MoCp(CO) adsorbed on Mo(321) by rev-vdW-DF2 → minimum Mo-Mo bond length between adsorbate and surface 2.66 Å, shortest C-Mo distance (adsorbate C, surface Mo) 2.18 Å, shortest O-Mo distance (adsorbate O, surface Mo) 2.16 Å, largest Mo-C bond length inside the adsorbate 2.38 Å, length of the longest C-C bond within the adsorbed species 1.43 Å, adsorbate C–O bond length 1.42 Å